Simulation summary

Al$_2$IrPt in Fm$\bar{3}$m, SL with (m, n) = (1, 1) by DFT (r2SCAN) → energy of formation -0.96 eV/atom
AgAl$_2$LaPt$_2$ in P$\bar{3}$m1 by SevenNet-l3i5 (machine-learned potential) → energy of formation -0.91 eV/atom
Ba$_2$HgO$_4$Zn in P2$_1$/m, SL with (m, n) = (2, 2) by DFT (r2SCAN) → volume 23.1 Å³/atom
PdPtV in Pmmm, SL with (m, n) = (1, 1) by vdW-DF3-opt2 → energy of formation -0.44 eV/atom